Calculated properties

isolated Ru adatom on Cu(111) covered with 0.25 ML of Cl by RPBE (remark: not checked against measurements; the search for paths was incomplete; the adatom is metastable, as it's lower once it enters or rearranges the surface; the added element's arrangement is assumed) => hopping diffusion barrier in the easiest direction 0.407 eV